Computed values

monoclinic PuRbCs₂Br₆ in P2₁/c, #14 by r²SCAN+U => ΔHf -2.1 eV per atom
orthorhombic InZn₃La₂ in Fmmm, #69 by DFT-r2SCAN => ΔHf -0.5 eV per atom
cubic LuKRb₂Cl₆ in Fm3̄m, #225 by r²SCAN+rVV10 => ΔHf -2.4 eV per atom
monoclinic TiU₂Rb₃S₆ in C2/m, #12 by r²SCAN+rVV10 => ΔHf -1.7 eV per atom